compound, symmetry, functional, result
Ag₂BaMg, #59, DFT-r2SCAN, principal component of the electric field gradient at the barium site -5.25 ×10²¹ V/m²; (Vxx − Vyy)/Vzz at the Ba site 0.30; size of the Ba NMR quadrupolar coupling CQ 30.0 MHz; frequency of the uppermost Ba NQR line 15.2 MHz; principal component of the electric field gradient at the magnesium site 1.76 ×10²¹ V/m²; (Vxx − Vyy)/Vzz at the Mg site 0.37
RuTi₂Zn, #123, DFT-r2SCAN, imaginary dielectric function ε2 (interband only) at 0.5 eV 40; imaginary dielectric function ε2 (interband only) at 0.75 eV 33; imaginary dielectric function ε2 (interband only) at 1 eV 23; imaginary dielectric function ε2 (interband only) at 1.25 eV 29; imaginary dielectric function ε2 (interband only) at 1.5 eV 36; imaginary dielectric function ε2 (interband only) at 2 eV 27